{"compound": "missing Al atom with 3 H atoms added, near the boundary of amorphous Al2O3 on amorphous InGaZnO4", "system": "1.8 Å into the amorphous Al2O3 from interface 1", "method": "hybrid DFT (HSE06)", "remark": "one site in one model; includes a wider rearrangement of the stack; not checked against measurements", "binding energy relative to 3 separated H interstitials 5.2 Å deep in amorphous Al2O3 (positive for binding), with the Fermi level at the a-InGaZnO4 midgap [eV]": 3.23, "energy gained by binding 3 separate interstitial H atoms from 5.2 Å into a-Al2O3 (positive if bound), E_F at the bottom of the a-InGaZnO4 conduction band [eV]": 3.23}